DFT results

compound	space group	functional	incompressibility [GPa]
Sc₂AsPO₈	Amm2	SevenNet-l3i5 (machine-learned potential)	80
W₆PdIr	Pm3̄	DFT (r2SCAN)	314
FrAlGe	P4/nmm	DFT (PBEsol)	13
YSc4Ir5	P4/mmm	SevenNet-l3i5 (machine-learned potential)	155
As₇P	P1	vdW-DF2	23
Fe₄Co₃	I4/mmm	DFT (PBEsol)	216
Ti6Ga2C	Fm-3m	PET-OMat-S (machine-learned potential)	127
BaSrAl4O8	Imm2	MACE-MPA-0 (machine-learned potential)	79